Simulation summary

With r²SCAN, we obtain for Mn39Fe15GeB (P1, #1) a computed energy band gap of 0.00 eV.

Calculations on CoGeAs(10-1) (P21/c, #14) with r²SCAN yield an E_surf of 1.16 J/m^2.

With r²SCAN+rVV10, we obtain for RaAg2SiSe4 (I222, #23) (elements: metals) (remark: another defect is cheaper) an E_form of the lowest-energy stoichiometric antisite pair of 1.29 eV.

With r²SCAN+rVV10, we obtain for Mg3Hg4Si3S13 (P-43n) a magnetic moment of 0.00 Bohr magnetons per atom.

Calculations on MgCo3 (Cmcm, #63) with r²SCAN yield a cell volume per atom of 13.0 Å3/atom.

Calculations on wurtz-kesterite Cu2ZnGeO4 with HSE06 yield an E_form of -1.13 eV atom⁻¹.

Calculations on BeSi2C2 (P3m1) with r²SCAN yield a cell volume per atom of 10.4 Å3/atom.

With GGA-PBEsol, we obtain for Cd3ZnNb4O14 (C2) a magnetic moment of 0.00 Bohr magnetons per atom.